Simulation summary

Crystal & Symmetry & System & Theory & Remark & Result \\
\hline
gallium(III) nitride & P6$_{3}$mc & wurtzite, equibiaxial tensile strain in the (11$\bar{2}$0) plane, out-of-plane stress relaxed & r²SCAN & past the first instability in r2SCAN & energy relative to the unstrained crystal at 14% in-plane biaxial strain 453.8 meV/atom; energy relative to the unstrained crystal at 16% in-plane biaxial strain 562.9 meV/atom; energy relative to the unstrained crystal at 18% in-plane biaxial strain 673.1 meV/atom \\
AlN & P63mc & ordered alloy with Be on 1 of 8 Al sites, wurtzite structure, neutral Al7BeN8 cell of symmetry P3m1, in tension along [0001], other stresses relaxed & r²SCAN & - & strain energy at 11.2% tensile strain 106.5 meV/atom \\